r2SCAN on r2SCAN+rVV10 geometries gives 2H-MoS2 (P63/mmc) substitutionally doped with iron to 7.7×10²⁰ cm⁻³ (4.17% of the molybdenum sites) (bulk layered crystal, periodic neutral dopants, undoped r2SCAN+rVV10 lattice, site symmetry mm2, no SOC) (remark: not checked against measurements; another form is close in energy, and other methods may prefer it) a calculated mean energy of the majority-spin Fe d level in the gap above the valence band edge of 0.70 eV, a calculated low-energy edge of the majority-spin iron d level in the forbidden gap, referenced to the valence band top of 0.54 eV, a calculated E_top of the majority-spin Fe d gap level − E_VBM of 0.84 eV, a fractional occupation of the majority-spin Fe d level within the gap of 0.0 % and a Fe-projected weight of the spin-majority Fe d gap state of 45 %.